{"formula": "surface-hydroxylated (-111)-oriented monoclinic HfO2 carrying 2.3 terminally bound and 2.3 bridged OH per nm²", "case": "reaction Ru(tmm)(CO)3 → RuC7H6O3* (in which the surface's O-H bond parts; Ru(tmm)(CO)3 = tricarbonyl(trimethylenemethane)ruthenium) at a full inhibitor layer of (dimethylamino)trimethylsilane (bound by SiMe3(NMe2) + H* → SiC3H9* + C2H7N; 3.1 per nm²), less one molecule per cell,, 1.31 nm² cell", "xc": "rev-vdW-DF2//r2SCAN+rVV10", "remark": "not checked against measurements; the reference layer relaxed to a lower form", "transition-state energy (relative to the separated reactants) [eV]": 0.61, "activation barrier (from the adsorbed state) [eV]": 0.91, "shift of the transition-state energy by the inhibitor (inhibited less uninhibited surface, each at its best site) [eV]": 0.60, "reaction energy (from the separated reactants to the adsorbed products) [eV]": -0.13}